{"compound": "intermetallic Ta₆Al₇", "space_group": "R-3m", "method": "DFT-PBEsol", "density of states within about 0.4 eV of the Fermi level [states/eV per atom]": 0.585, "shear modulus (Hill average) [GPa]": 99.13, "Young's modulus (Hill average) [GPa]": 248.6, "elastic constant C11 [GPa]": 315.2, "elastic constant C12 [GPa]": 96.67, "elastic constant C13 [GPa]": 93.39}
{"compound": "yttrium scandium selenide YScSe₂", "space_group": "R3m", "method": "DFT-PBEsol", "remark": "without LO-TO splitting", "highest zone-center phonon frequency [cm-1]": 252}
{"compound": "(11-20)-oriented Cd₂ZnS₂Te surface", "space_group": "P3m1", "system": "4.1 Å film", "method": "vdW-DF2", "electron affinity [eV]": 4.12}
{"compound": "(101)-oriented intermetallic Mo₂Ni surface", "space_group": "I4/mcm", "system": "5.5 Å film", "method": "DFT-r2SCAN", "mean distance to the nearest neighbour [Å]": 2.430, "distance between the film's outermost nuclei [Å]": 3.953, "shortest distance between two atoms [Å]": 2.407}
{"compound": "In₄Ga₄SSe₇", "space_group": "Cm", "system": "neutral sulfur-on-indium antisite defect (S_In) (site 3 of 4), 48-atom cell, from the pure elements", "method": "HSE06+D3(BJ)", "remark": "doubtful: it includes the strain energy of another functional's geometry", "formation energy [eV]": 2.39}
{"compound": "LiVSi₂O₆ pyroxene", "method": "PBEsol+DMFT", "largest lasting moment of a d shell in the paramagnet [μB]": 1.968, "largest instantaneous moment of a d shell [μB]": 2.147}
{"compound": "MnAl12", "space_group": "Im-3", "system": "Sn substituting for Al, 1 in 24", "method": "DFT-PBEsol", "substitution energy [eV]": 0.59}
{"compound": "VPt3S2Se6", "system": "Bi substituting for S (next to 3 Pt) in a sheet, 1 in 6", "method": "r2SCAN+D3(BJ)", "net spin moment of the cell [μB]": 2.063, "largest spin moment on one atom [μB]": 1.205}
{"compound": "Ba3AlSn2O9", "space_group": "P-3m1", "system": "neutral O vacancy (next to 2 Sn), 30-atom cell", "method": "DFT-PBEsol", "density of states within about 0.4 eV of the Fermi level [states/eV per atom]": 0.064}
{"compound": "In₄N₂PAs", "space_group": "P-42m", "system": "neutral phosphorus monovacancy (V_P), 32-atom cell", "method": "DFT-r2SCAN", "mean outward shift of the defect site's first shell of neighbours [Å]": -0.239, "largest shift of a host atom [Å]": 0.457}
{"compound": "scandium iron carbide Sc₃FeC₃", "space_group": "Cmcm", "system": "neutral scandium monovacancy (V_Sc) (site 2 of 2), 28-atom cell", "method": "DFT-r2SCAN", "density of states within about 0.4 eV of the Fermi level [states/eV per atom]": 0.432, "spin polarisation near the Fermi level [%]": 10.00, "net spin moment of the cell [μB]": 5.348, "largest spin moment on one atom [μB]": 1.105}
{"compound": "(110)-oriented intermetallic Sr₃YZn₄ surface", "space_group": "P4/mmm", "system": "5.3 Å film", "method": "DFT-PBEsol", "remark": "doubtful", "density of states within about 0.2 eV of the Fermi level [states/eV per atom]": 0.822}
{"compound": "tantalum boride Ta₃B₂", "space_group": "P4/mbm", "system": "boron-site gallium (Ga_B), 12.5% Ga", "method": "DFT-PBEsol", "remark": "doubtful: the average over energy may be far from the value at the Fermi level itself, and can even change the other way", "density of states within about 0.4 eV of the Fermi level [states/eV per atom]": 0.298}
{"compound": "Y₆AsSe₅", "space_group": "C2/m", "system": "selenium-site chlorine (Cl_Se) (site 2 of 3), 1 in 15", "method": "DFT-HSE06", "substitution energy [eV]": 1.55}
{"compound": "intermetallic Pt₃In₂", "space_group": "P6₃/mmc", "method": "rMS-RPBEl", "density of states within about 0.4 eV of the Fermi level [states/eV per atom]": 0.229}
{"compound": "(10-10)-oriented intermetallic PtCu₄Ga surface", "space_group": "P-3m1", "system": "14.4 Å film", "method": "AM05", "density of states within about 0.2 eV of the Fermi level [states/eV per atom]": 0.307}